Calculated properties

compound, space group, case, method, remark, result, expt.
Zr3B4, Immm, -, SevenNet-0 (machine-learned potential), -, bulk modulus 179 GPa, -
triclinic Ga2Rh4Mg5, P-1, -, r2SCAN, -, lattice constant a 3.005 Å; lattice constant b 7.940 Å; lattice constant c 8.467 Å, -
rhombohedral AlPd4YMg2(11-20) surface, R-3m, slab thickness = 6.8 Å, PBEsol, -, density of states within about 0.2 eV of the Fermi level 0.480 states/eV per atom, -
monoclinic GaPtLa2, P2_1/m, "neutral N_i center, 32-atom supercell", SG4, -, density of states within about 0.4 eV of the Fermi level 0.932 states/eV per atom, -
orthorhombic Pd6Ti2HfMg3, Cmmm, -, r2SCAN-L, doubtful: the cell and its end members may not have kept one structure, energy of mixing from MgHfPd2 and MgTiPd2 in the P4/mmm structure 0.972 meV/atom, -
Sn3Ge2SiN8, Cm, -, r2SCAN, -, lattice constant a 10.46 Å; lattice constant b 6.111 Å; lattice constant c 6.040 Å, -
Co2Cu5, I4/mmm, "(101) surface, 10.0 Å film", PBEsol, -, work function 4.5 eV, -
Zr3S2Se4, -, "Bi_Se center (site 1 of 2) in a sheet, 1-in-12 replacement", PBEsol, -, work function 5.2 eV, -
Ir2Cu3Al3, P3m1, "(11-20) surface, 8.3 Å film", HSE06, -, work function 4.6 eV, -
Co4NiVS8, R3m, "neutral Ni-on-S antisite (next to 4 Co), 28-atom cell", PBEsol, -, mean outward shift of the defect site's first shell of neighbours 0.060 Å; largest shift of a host atom 0.075 Å, -
monoclinic Pd5Ag3Pt2Nb2, Cm, -, HSEsol, -, density of states within about 0.4 eV of the Fermi level 0.316 states/eV per atom; energy of mixing from NbPtPd4 and NbPtAg4 in the Cmmm structure -54.94 meV/atom, -
tetragonal Fe2MnTi3, P4/mmm, "Pt_Fe center, 12.5% Pt doping", PBEsol, -, lattice constant a 2.940 Å; lattice constant c 8.843 Å; mean distance from the doped site to its 8 nearest neighbours 2.617 Å; change in volume per atom 1.925 %, -
monoclinic SnTi2TaS8, P2/m, -, r2SCAN+D3(BJ), -, volume 20 Å³ per atom, -
monoclinic TiHf3Se6Te2, P2/m, "S_Te center, 1-in-4 replacement", r2SCAN, "doubtful: the cells may differ in a second way, such as a distortion that only some of them made, so their differences needn't come from the stated change", density of states within about 0.4 eV of the Fermi level 0.208 states/eV per atom, -
monoclinic GaZnAgSe3, Cm, -, SevenNet-0 (machine-learned potential), -, formation energy -0.5 eV per atom, -
rhombohedral Ga4Ir2Sc, R-3m, -, r2SCAN+rVV10, -, density of states within about 0.4 eV of the Fermi level 0.417 states/eV per atom, -
tetragonal Cr2MoW3(101) surface, P4/mmm, slab thickness = 11.6 Å, r2SCAN, -, density of states within about 0.2 eV of the Fermi level 0.829 states/eV per atom, -
D022 vanadium trialuminide, -, "Cr_V center, 1-in-9 replacement", r2SCAN, -, density of states within about 0.4 eV of the Fermi level 0.272 states/eV per atom; spin polarisation near the Fermi level 6.67 %; net spin moment of the cell 1.205 μB; largest spin moment on one atom 2.014 μB, -
tetragonal Ir4ScSr2Ge3, P-4m2, -, PBEsol, -, density of states within about 0.4 eV of the Fermi level 0.461 states/eV per atom, -
monoclinic AgYSSe, P2_1, -, HSE06, -, calculated band gap 1.9 eV, -
molybdenum dichloride dioxide, -, "F_O center (site 2 of 2) in a sheet, 1-in-8 replacement", N12, -, ionization energy 6.2 eV, -
L12 InNi3, -, -, MVS, -, density of states within about 0.4 eV of the Fermi level 0.910 states/eV per atom; spin polarisation near the Fermi level -65.09 %; largest spin moment on one atom 0.330 μB, -
tetragonal BiCu3Ba2O6(101) surface, P4/mmm, slab thickness = 11.0 Å, PBEsol, -, surface energy 0.7 J/m², -
rhombohedral Zr2MgN, R3m, -, TM, doubtful: it includes the strain energy of another functional's geometry, formation energy -0.9 eV per atom, -
Fe5O8, C2/m, "(110) surface, 4.8 Å film", r2SCAN, -, surface energy 0.8 J/m², -
monoclinic K3BAs2, C2/c, -, HSE06, -, lattice constant a 9.723 Å; lattice constant b 9.127 Å; lattice constant c 9.136 Å; density 2.437 g/cm³; mean distance to the nearest neighbour 2.523 Å; β of the conventional cell 110.9 °, "density = 2.464 g/cm³ (monoclinic, calculated from X-ray cell)"
orthorhombic VNbO5, Pnma, "Ir_V center, 1-in-4 replacement", HSE06, -, calculated widest gap near the Fermi level 2.052 eV; calculated gap between filled and empty levels 2.052 eV, -
trigonal NiPtCo2Fe2, P-3m1, -, PBEsol, -, magnetic moment 1.6 μB per atom, -
tetragonal PtHfSr(100) surface, P4/nmm, slab thickness = 11.7 Å, LDA, -, density of states within about 0.2 eV of the Fermi level 1.166 states/eV per atom, -
trigonal Ta4Ba5O15, P-3m1, "Zr_Ta center (3-fold site), 1-in-4 replacement", r2SCAN, -, lattice constant a 5.821 Å; lattice constant c 11.97 Å; mean distance from the doped site to its 3 nearest neighbours 1.988 Å; change in volume per atom 1.809 %, -
Ga3As2Sb, P31m, "(10-10) surface, 6.2 Å film", r2SCAN, -, ionization energy 5.4 eV, -
tetragonal HgCu2O4, I4_1/a, "Zn_Hg center, 1-in-4 replacement", HSE06, -, calculated widest gap near the Fermi level 1.745 eV; calculated gap between filled and empty levels 1.745 eV, -